RPBE run on W6Fe7 mu phase (0001) (remark: on the W side of (0001), next to Fe and W) finished: energy of H2's fragments side by side in RPBE = -1.31 eV
RPBE run on Ca2Pd5Au12 (10-11) [R-3m] (remark: on (10−11), next to Au and Pd) finished: energy of H2's fragments side by side in RPBE = -0.26 eV